DFT results

Calculations on an O vacancy in the interfacial region between an amorphous Al2O3 film and the ZnO(11-20) substrate (ZnO side of interface 1, depth 3.8 Å, 4 Zn first neighbours) with HISS (remark: one site in one model; shallow levels aren't counted) yield a stable charge with the Fermi level at the VBM of ZnO of 2 e and a stable charge with the Fermi level at the CBM of ZnO of 0.00 e.